{"formula": "LaGa2N3", "sg": "P-3m1", "xc": "DFT (PBEsol)", "volume [Å³ per atom]": 12.0}
{"formula": "BaTi2HfO6", "sg": "P4/mmm", "xc": "rSCAN", "remark": "doubtful: it includes the strain energy of another functional's geometry", "formation energy [eV per atom]": -3.01}
{"formula": "Mo₃InTe₃", "sg": "P6₃/m", "case": "+1% uniaxial strain along [11-20]", "xc": "DFT (PBE)", "energy relative to the unstrained cell [meV/atom]": 0.235, "uniaxial stress, positive in tension [GPa]": 0.279}
{"formula": "Hf₇Nb₂", "sg": "P6̄m2", "xc": "PET-MAD-S 1.6 (machine-learned potential)", "lowest optical phonon at the zone centre (negative if imaginary) [cm⁻¹]": 54.00}